DFT results

* Fe3Li4F12 in P312, trigonal: r2SCAN+U enthalpy of formation -2.9 eV per atom